| formula | space group | system | method | remark | result |
|---|---|---|---|---|---|
| alpha-gallium nitride | - | Ca–As complex (Ca$_\text{Ga}$–As$_\text{N}$), ground-state configuration in each charge state | DD-r2SCAN | not checked against measurements | transition level above valence band (+2/+1) 0.77 eV; pressure coefficient of the transition level's height above the valence band (+2/+1) 5 meV/GPa; pressure coefficient of the transition level's depth below the conduction band (+2/+1) 33 meV/GPa |
| tetragonal MgZnSe$_{2}$ | P$\bar{4}$m2, no. 115 | interstitial B (B$_\text{i}$), ordered phase of the alloy | r2SCAN+rVV10 with HSE06 band edges | a lower state may be missing; the host's gap may be too narrow | transition level above valence band (+3/+1) 1.02 eV; transition level below conduction band (+3/+1) 1.92 eV; transition level above valence band (+1/0) 2.06 eV; transition level below conduction band (+1/0) 0.88 eV; transition level above valence band (0/-1) 2.40 eV; transition level below conduction band (0/-1) 0.54 eV |
| interstitial Co in Si-rich a-SiN:H (13 at.% H) | - | average of the lowest-energy sites of the cells | DFT (r2SCAN) | not checked against measurements; the glass is a bond-switching model; charge or spin leaves the guest in some cells; an electronic state is unsure; inside a band | transition level above valence band (+3/+2) -0.48 eV |
| 3R-MoS2 | R3m | Rh on Mo's site | G0W0@r2SCAN + r2SCAN+rVV10 relaxation energies | less sure for a partly filled d or f shell; a charge may not be stable; not converged with the cell's size; not checked against measurements | transition level above valence band (-1/-2) 1.36 eV |
| rhombohedral barium titanate | R3m, no. 160 | interstitial Fe (Fe$_\text{i}$) | DD-RSH-CAM | a lower state may be missing; a charge may not be stable; less sure for a partly filled d or f shell; this method missed its lab check | transition level above valence band (+3/+2) 2.61 eV; transition level below conduction band (+3/+2) 2.58 eV |
| 4H-silicon carbide | - | P–P complex (P$_\text{Si}$–P$_\text{C}$), on a hexagonal C lattice site and a quasi-cubic Si lattice site, total spin moment 1 μB in the +1 charge state and 0 μB in the 0 charge state | HISS | one charge is never the lowest (negative U); this method missed its lab check | transition level above valence band (+1/0) 2.85 eV; transition level below conduction band (+1/0) 0.83 eV |
| α-quartz silica | - | Zr–S complex (Zr$_\text{Si}$–S$_\text{O}$), M$_{tot}$ = 0 μ_B at q = 0, M$_{tot}$ = 1 μ_B at q = -1 | DD-r2SCAN | - | transition level above valence band (0/-1) 8.70 eV; transition level below conduction band (0/-1) 1.88 eV |
| monoclinic hafnium oxide | - | W–Si complex (W$_\text{Hf}$–Si$_\text{Hf}$), net spin moment: 2 μB for charge 0, 1 μB for charge -1, metastable defect configuration for charge -1 | DFT (r2SCAN) | this method missed its lab check | transition level above valence band (0/-1) 4.23 eV; transition level below conduction band (0/-1) 0.36 eV |
| C | Fd-3m | As on C's site next to Be on C's site, in its lowest form at each charge | hybrid DFT (HSE06) | - | transition level above valence band (0/-1) 2.14 eV; pressure coefficient of the transition level's height above the valence band (0/-1) 7 meV/GPa; pressure coefficient of the transition level's depth below the conduction band (0/-1) -1 meV/GPa |
| HfZrO$_{4}$ (HZO) | P2$_{1}$, no. 4 | interstitial Pt (Pt$_\text{i}$), ordered phase of the alloy | r2SCAN with HSE06 band edges | a lower state may be missing; spin-orbit coupling matters here, and is left out; less sure for a partly filled d or f shell; a charge may not be stable; the host's gap may be too narrow; the guest may have taken a host atom's site | transition level above valence band (-2/-3) 4.99 eV; transition level below conduction band (-2/-3) 0.71 eV; transition level above valence band (-3/-4) 5.01 eV; transition level below conduction band (-3/-4) 0.69 eV |
| cubic yttrium oxide | Ia$\bar{3}$, no. 206 | vacancy–Ca complex (V$_\text{O}$–Ca$_\text{Y}$), ground-state configuration in each charge state | DD-r2SCAN | not checked against measurements | transition level above valence band (+1/0) 4.08 eV; pressure coefficient of the transition level's height above the valence band (+1/0) -7 meV/GPa; pressure coefficient of the transition level's depth below the conduction band (+1/0) 36 meV/GPa |
| cubic boron arsenide | - | Au-for-B substitution (Au$_\text{B}$) | G0W0@r2SCAN + r2SCAN relaxation energies | spin-orbit coupling matters here, and is left out; less sure for a partly filled d or f shell; a charge may not be stable; not converged with the cell's size; not checked against measurements | transition level above valence band (-1/-2) 1.69 eV |
| orthorhombic lead zirconate | - | Fe-for-Zr substitution (Fe$_\text{Zr}$) | hybrid DFT (HSE06) | less sure for a partly filled d or f shell; a charge may not be stable; the carriers may be the host's own; the host's gap is unsure; this method missed its lab check | transition level above valence band (+4/+3) 0.04 eV; transition level below conduction band (+4/+3) 3.88 eV |
| triclinic Ge$_{4}$Se$_{3}$S | P$\bar{1}$, no. 2 | W-for-Ge substitution (W$_\text{Ge}$), ordered alloy, 2i site coordinated by 1 S and 2 Se, mean distance 2.53 Å | r2SCAN+rVV10 with HSE06 band edges | spin-orbit coupling matters here, and is left out; less sure for a partly filled d or f shell; a charge may not be stable | transition level above valence band (+1/0) 0.61 eV; transition level below conduction band (+1/0) 0.85 eV; transition level above valence band (0/-1) 0.84 eV; transition level below conduction band (0/-1) 0.62 eV |
| hexagonal La2O3 | P-3m1 | Ni on La's site, net spin 4 μB at charge +1 and 3 μB at charge 0 | DFT (r2SCAN) | the same atoms are lower as another defect; the host itself traps this carrier about as well; this method missed its lab check | transition level above valence band (+1/0) 0.22 eV; transition level below conduction band (+1/0) 4.00 eV |
| O at an interstitial site in amorphous In-Ga-Zn oxide (In:Ga:Zn = 2:1:2 at. ratio) | - | site whose relaxed q = 0 state is a peroxy group, bonds in Å: first O to Ga 1.88 and In 2.24, second O to In 2.19 and 2.24 | DFT (r2SCAN) | a learned potential made the glass; not checked against measurements, and a related check on crystals missed; one site in one model; includes a lasting rearrangement of the glass | transition level above valence band (0/-2) 0.45 eV |